At the the study of adsorption in BEEF-vdW (on RPBE's structures) level, the (100) surface of Pt4SnSi3 (space group P21) (slab: large) shows a Bayesian error estimate σ for the adsorption energy of hydrogen (BEEF-vdW) of 0.05 eV, a Bayesian error estimate for the CO adsorption energy (BEEF-vdW) of 0.11 eV and a BEEF-vdW ensemble uncertainty in the adsorption energy difference between H and CO of 0.08 eV. At the r2SCAN+rVV10 level, Ca2MgTe3 (space group Cmc21) shows a static dielectric constant for point-charge screening of 13.9. At the r2SCAN level, Au₄YCs (space group P6/mmm) shows a compression modulus of 44 GPa. According to HSE06, chalcopyrite CuBSe₂ (space group I4̄2d) has an E_f of -0.24 eV/atom.